r2SCAN+rVV10 gives the reaction O-H* + Ru(tmm)(CO)3 → O-Ru(CO)3(tmm·H)* (Ru(tmm)(CO)3 = tricarbonyl(trimethylenemethane)ruthenium) at a full inhibitor layer of (3-aminopropyl)triethoxysilane (bound by APTES + H* → SiC7H18NO2* + C2H6O; 1.4 per nm²) on amorphous SiO2 with 4.1 OH per nm² (1.45 nm² cell) (remark: an unconfirmed saddle; one patch of a glass that a learned potential made; the slab has a lower form) a Bader charge of the reacting O atom at the transition state of -1.54 e, a Bader charge of the reacting H atom at the transition state of 0.22 e, a Bader charge of the reacting Ru atom at the transition state of 0.97 e and a Bader charge of the reacting C atom at the transition state of -0.23 e.
r2SCAN+rVV10 predicts that the etch step HBr(g) → Br (on 1 Ga) + H (on 1 O) (HBr splitting its H-Br bond, starting over Ga and O) on fluorinated β-Ga2O3(010), with 2.9 terminal F and 8.7 bridging F per nm² (1.37 nm² surface cell) (remark: the surface is metastable, as it has a lower form; charges from the smooth valence density) has a Bader charge of the reacting O atom at the transition state of -1.25 e, a Bader charge of the reacting Ga atom at the transition state of 1.99 e, a Bader charge of the reacting Br atom at the transition state of -0.29 e and a Bader charge of the reacting H atom at the transition state of 0.35 e.